Simulation summary

Within PBE+D3(BJ), W2MoHfS8 (space group P3m1) is found to have a calculated band gap of 0.00 eV.

Hg3S2Te (space group I4/mmm) was studied in r2SCAN+rVV10, where its volume equals 23.3 Å³/atom.

Within WC, Ni7Pd (space group Fm-3m) is found to have a net magnetic moment of 0.61 μB/atom.

Within PET-OMAD-S (machine-learned potential), KLiBi2O6 (space group No. 155) (at 12 GPa) is found to have a volume of 12.3 Å³/atom.

MnFeBO4 (space group No. 62) was studied in r2SCAN meta-GGA, where its largest spin moment on one atom equals 4.460 μB.

LiAlS2 (space group No. 156) (-3% biaxial strain in the (0001) plane) was studied in WC (remark: without LO-TO splitting), where its highest zone-center phonon frequency equals 583 cm-1.

Within r2SCAN meta-GGA, CaCl2 (space group Fm-3m) is found to have a bulk modulus of 44 GPa.

Within PBE+D3(BJ), a sheet of InGaSe2 (remark: doubtful) is found to have an electron affinity of 4.45 eV.